Calculated properties

According to HSE06 on r2SCAN geometries, a Ga atom (neighbours O at 1.80, 1.87 and 1.90 Å; nearest metal Zn at 2.79 Å; 1.58 Å from the defect) at an O vacancy (charge +1; the missing O was bonded to 1 Ga and 3 Zn; nearest metals Zn at 1.4 Å, Ga at 1.6 Å, Ga at 3.2 Å, Zn at 3.2 Å and Ga at 3.6 Å) in amorphous In-Ga-Zn oxide (In:Ga:Zn = 1:3:2) (remark: a learned potential made the glass; this form is never the stable one in HSE06) has a net s spin on the atom (in its PAW sphere) of 0.055 electrons, a net p spin on the atom (in its PAW sphere) of 0.089 electrons and a net d spin on the atom (in its PAW sphere) of 0.017 electrons.